[rev-vdW-DF2//r2SCAN+rVV10] (111) surface of germanium with every outermost atom terminated by a single hydrogen atom, etch step (*Ge)GeH2Cl + HF(g) + H2O(g) → *GeH + GeH2ClF(g) + H2O(g) (HF breaking the last Ge-Ge back bond, with H2O as the proton's relay), cell area 1.25 nm² (remark: r2SCAN+rVV10 missed its lab check on barriers; a barrierless path may exist): activation barrier (from the adsorbed state) = 1.44 eV, transition-state energy (relative to the separated reactants) = 0.66 eV, reverse barrier (from the adsorbed products) = 1.00 eV